Simulation summary

[DFT-PBEsol] α-cristobalite SiO₂(101) with a single-silanol density of 4.9 nm⁻², band of the antisymmetric N-H stretch of NH2 bonded to Hf (one mode per cell) at the reacting site after the step O-HfCl3* + NH3 → O-HfCl2(NH2)* + HCl (earlier: HfCl4 binds at O-H and loses Cl as HCl), computational cell 1.6 nm² in area (remark: not checked against measurements; another conformer than in r2SCAN+rVV10; the product may have lower forms): IR intensity per cell with the field normal to the surface = 10 km/mol